DFT results

Formula; Space group; Method; Re εr at 633 nm wavelength; ε″(633 nm)
Cu5Ag2; I4/mmm; r2SCAN; -12; 6.4
Zr3RuZn2; P-3m1; r2SCAN; -1.7; 24
Ba5Sn4; C2/m; r2SCAN; 6.1; 14
Cu7Ag; Cmmm; r2SCAN; -10; 7.6
ZrCu4Zn4; I4/mmm; r2SCAN; -4.4; 25
Ca2Ru5Ga9; I4/mmm; r2SCAN; 8.7; 22
BaAu9Bi2; R-3m; r2SCAN; 1.3; 21
NbAlB4; Immm; r2SCAN; 1.0; 16
TaPt5Zn4; P4/mmm; r2SCAN; -6.0; 19
MgGa3; I4/mmm; r2SCAN; -53; 31
PdCu2Zn; P4/mmm; r2SCAN; -14; 18
LaAu6Zn6; Immm; r2SCAN; -14; 22
Mg3Pt2; P-3m1; r2SCAN; -6.8; 14
TmNiSi2; Cmcm; r2SCAN; 6.0; 16
VW2Cr; P4/mmm; r2SCAN; 4.2; 25
Zr3Cu2Ga4; C2/m; r2SCAN; 4.9; 16
Y4Mg5Ni2; P2/m; r2SCAN; -6.9; 12
Ca2Ag5Zn4; Immm; r2SCAN; -16; 12
Cu3Al; P4/mmm; r2SCAN; -8.9; 1.8
Ni4Al11; P-1; r2SCAN; -9.1; 29
Sr2Mg3Ga2; C2/m; r2SCAN; -9.9; 13
V4GeC2As; P-6m2; r2SCAN; -1.4; 17
TiCu6Zn; C2/m; r2SCAN; 3.0; 31
HoCo2B2; I4/mmm; r2SCAN; 2.6; 17
Mo2Zn2Al7; C2/m; r2SCAN; 16; 15
TiNiIrGa; I-4m2; r2SCAN; 11; 26
Mn4FeRh5; P4/mmm; r2SCAN; -1.4; 22
SrMg2ZnIn; I4mm; r2SCAN; -12; 15
ScZr2TiN4; P2/m; r2SCAN; -7.6; 2.2
NbPt12Sn3; P4/mmm; r2SCAN; 15; 36
Cu2Ag8In; C2/m; r2SCAN; -16; 2.7
SrRhPdSn2; I-4m2; r2SCAN; -2.3; 8.0